Task: estimate the DFT (r2SCAN) result for the (111) monoclinic calcium metavanadate surface [C2/m, #12].
Answer: surface energy σ 0.5 J m-2

Q: What does r²SCAN+rVV10 give for the (10-17) rhombohedral Mg4O5V surface [R-3m, #166]?
A: The surface energy σ is 1.6 J m-2.

Q: What does r²SCAN+rVV10 give for the (130) surface of RbGdHgS3 [Cmcm]?
A: The surface energy σ is 0.4 J m-2.

Q: What does DFT (r2SCAN) give for the (011) surface of ScHf4N5 [Immm]?
A: The surface energy σ is 2.1 J m-2.

Q: What does r²SCAN+rVV10 give for the (10-10) surface of PtAgBi2 [P-3m1]?
A: The surface energy σ is 0.8 J m-2.

Q: What does r²SCAN+rVV10 give for the (30-1) monoclinic As3Ge2Mg2P surface [C2, #5]?
A: The surface energy σ is 0.8 J m-2.

Q: What does DFT (r2SCAN) give for the (010) orthorhombic Ca3Ga2Zn3 surface [Cmcm, #63]?
A: The surface energy σ is 0.6 J m-2.

Task: estimate the DFT (r2SCAN) result for the (100) surface of CoAu2O5 [C2].
Answer: surface energy σ 1.0 J m-2

Q: What does DFT (r2SCAN) give for the (10-10) surface of Cu3Ga [P63/mmc]?
A: The surface energy σ is 1.2 J m-2.

Task: estimate the DFT (r2SCAN) result for the (112) tetragonal Ga8RhSc2 surface [P4/mmm, #123].
Answer: surface energy σ 1.1 J m-2

Task: estimate the DFT (r2SCAN) result for the (10-14) hexagonal GeYZn surface [P63/mmc, #194].
Answer: surface energy σ 1.2 J m-2

Task: estimate the DFT (r2SCAN) result for the (001) orthorhombic Cu2S3Tl2 surface [Pnma, #62] (remark: may be polar).
Answer: surface energy σ 0.3 J m-2